DFT results

ωB97X-D3(BJ) gives gaseous Mo(PhEt)(CO)⁺ (doublet, cation of: carbonyl(ethylbenzene)molybdenum) a zero-point energy of 4.569 eV.
ωB97X-D3(BJ) gives gaseous Mg(NH2)(NEtMe)⁻ (doublet, anion of: amido(ethylmethylamido)magnesium) a zero-point energy of 3.607 eV.